| Formula | Space group | Case | Method | Remark | Formation energy E_f [eV] |
|---|---|---|---|---|---|
| ordered AlP0.2As0.8 | R3m, No. 160 | neutral vacancy on the Al sublattice (V(Al)) (site 5 of 5), 30-atom cell, from the pure elements | GGA-PBEsol | doubtful: it includes the strain energy of another functional's geometry | 4.3 |